First-principles data

With PBEsol, we obtain for a neutral O vacancy in OsO2 (P42/mnm) (24-atom cell) a density of states within about 0.4 eV of the Fermi level of 0.649 states/eV per atom.
With PW91, we obtain for HfNbO4 (Pmmn) (remark: doubtful) a density of states within about 0.4 eV of the Fermi level of 0.512 states/eV per atom.
With r²SCAN+SOC, we obtain for substitutional gallium on the zinc site (GaZn) in ZnSiSb₂ (R3m, #160) (1 in every 7 substituted) a density of states within about 0.4 eV of the Fermi level of 0.199 states/eV per atom.
Calculations on CoAuCuIn (F-43m) with PBE yield a density of states within about 0.4 eV of the Fermi level of 0.792 states/eV per atom.